Computed values

- Bi4GeTe7 [P-3m1]: HSE06+D3 total magnetic moment per atom 0.00 μB/atom
- CdRbScTe3 [Cmcm, orthorhombic]: r2SCAN+rVV10 total magnetic moment per atom 0.00 μB/atom
- Bi2Cd [P-3m1, trigonal]: r2SCAN+rVV10 total magnetic moment per atom 0.00 μB/atom
- Cu3TeSe4 [Cmmm]: r2SCAN+rVV10 total magnetic moment per atom 0.00 μB/atom
- Ag2CrCl6 [P-1]: r2SCAN+rVV10 (remark: the magnetic order is undecided) total magnetic moment per atom 0.00 μB/atom
- AlPSeZn [Pmm2, orthorhombic]: DFT-r2SCAN total magnetic moment per atom 0.00 μB/atom
- Cd2O4Sn [Pbam, orthorhombic]: DFT-r2SCAN total magnetic moment per atom 0.00 μB/atom
- As2K2Si [Ibam, orthorhombic]: r2SCAN+rVV10 total magnetic moment per atom 0.00 μB/atom
- LiTe6Zr3 [P-31m, trigonal]: r2SCAN+rVV10 total magnetic moment per atom 0.00 μB/atom
- O9TiV3 [C2/m, monoclinic]: r2SCAN+U (remark: the magnetic order is undecided) total magnetic moment per atom 0.08 μB/atom
- Ag3As2CsK2 [R-3m, rhombohedral]: r2SCAN+rVV10 total magnetic moment per atom 0.00 μB/atom
- O5SiSr3 [I4/mcm, tetragonal]: r2SCAN0 total magnetic moment per atom 0.00 μB/atom
- Pt2S3 [R-3m, rhombohedral]: r2SCAN+rVV10 total magnetic moment per atom 0.00 μB/atom
- Ag2HgSe3SnTe [P1, triclinic]: DFT-HSE06 total magnetic moment per atom 0.00 μB/atom
- Br6SrTh [Pmma, orthorhombic]: r2SCAN+rVV10 total magnetic moment per atom 0.00 μB/atom
- FeSi-type RuSi [P2_13, cubic]: PBE0 total magnetic moment per atom 0.00 μB/atom
- KO4PSr [Pnma, orthorhombic]: r2SCAN+rVV10 total magnetic moment per atom 0.00 μB/atom
- In4S9Sb2 [P-3c1, trigonal]: r2SCAN+rVV10 total magnetic moment per atom 0.00 μB/atom
- CuPt2S4 [P2/m, monoclinic]: DFT-r2SCAN total magnetic moment per atom 0.00 μB/atom
- Se4SnZr [Imm2, orthorhombic]: optB86b-vdW total magnetic moment per atom 0.00 μB/atom
- Sr2HgN [Cmcm]: DFT-r2SCAN total magnetic moment per atom 0.00 μB/atom
- YSc3O6 [Ia-3]: DFT-r2SCAN total magnetic moment per atom 0.00 μB/atom
- YSn2 [Cmmm]: DFT-r2SCAN total magnetic moment per atom 0.00 μB/atom
- Ag2GeHgS3Te [Cm, monoclinic]: r2SCAN+rVV10 total magnetic moment per atom 0.00 μB/atom
- MgTh [Pm-3m, cubic]: DFT-r2SCAN total magnetic moment per atom 0.00 μB/atom
- CaGe2Pt2 [P4/nmm, tetragonal]: DFT-r2SCAN total magnetic moment per atom 0.00 μB/atom
- GaLaOS2 [Pbcm, orthorhombic]: DFT-r2SCAN total magnetic moment per atom 0.00 μB/atom
- B2Mg3Rh4 [Cmmm, orthorhombic]: DFT-r2SCAN total magnetic moment per atom 0.00 μB/atom
- RhTa5 [C2/m, monoclinic]: r2SCAN+rVV10 total magnetic moment per atom 0.00 μB/atom
- AsIn3S3 [Cm, monoclinic]: r2SCAN+rVV10 total magnetic moment per atom 0.00 μB/atom
- AlSc2 [P6_3/mmc, hexagonal]: DFT-r2SCAN total magnetic moment per atom 0.26 μB/atom
- Fe3Mn13 [Amm2, orthorhombic]: DFT-r2SCAN total magnetic moment per atom 0.36 μB/atom